First-principles data

DFT-PBEsol gives AsBa₂PZn in #46 (remark: doubtful) a static dielectric constant of 23.8.
DFT-PBEsol gives CdLiNaO₂ in #156 (+3% (112̄0) biaxial strain) (remark: doubtful) a static dielectric constant of 12.0.
DFT-PBEsol gives Ga₂InN₄Y in #82 (-2.4% (001) biaxial strain) a static dielectric constant of 12.2.
DFT-PBEsol gives AgH₃N₃C₃O₃Cl in #160 a static dielectric constant of 5.5.